DFT results

According to DFT (PBEsol), FeCoNi (I4mm) has a volume per atom of 11 A^3/atom.

According to PBE+U, trigonal Li11Gd2Pb5 (P-3m1) has a volume per atom of 22 A^3/atom.